1. cubic KMgH₃ (space group Pm-3m), temperature: 300, carriers: holes, doping: 19: r2SCAN's bands with HSE06's correction to the gap (without spin-orbit coupling) calculated band gap of the bands used 3.56 eV
2. tetragonal Mg₆SbPN₂ (space group P4/mmm), temperature: 300, carriers: holes, doping: 19: r2SCAN's bands with HSE06's correction to the gap (without spin-orbit coupling) calculated band gap of the bands used 1.69 eV
3. Li4Zn3O5 (space group C2), temperature: 300, carriers: holes, doping: 19: r2SCAN's bands with HSE06's correction to the gap (without spin-orbit coupling) calculated band gap of the bands used 3.86 eV
4. RbMgH3 (space group Pm-3m), temperature: 300, carriers: holes, doping: 19: r2SCAN's bands with HSE06's correction to the gap (without spin-orbit coupling) calculated band gap of the bands used 3.24 eV
5. cubic KTaO₃, temperature: 300, carriers: electrons, doping: 19: r2SCAN's bands with HSE06's correction to the gap (without spin-orbit coupling) calculated band gap of the bands used 3.58 eV